Computed values

1. Al6Se3S2 in R-3m: BEEF-vdW average DOS within approximately ±0.4 eV of the Fermi level 0.260 states/eV per atom
2. La4PdPt3Si4 in C2: mBEEF average DOS within approximately ±0.4 eV of the Fermi level 0.607 states/eV per atom